DFT results

At the r2SCAN meta-GGA level, CaO₇Si₂Zr (C2) shows an average nearest-neighbor distance around Si (CN = 4) of 1.630 angstrom. According to r2SCAN meta-GGA, GeMg₂N₄Si (Pc) has an average nearest-neighbor distance around Si (CN = 4) of 1.751 angstrom and an average nearest-neighbor distance around Ge (CN = 4) of 1.861 angstrom.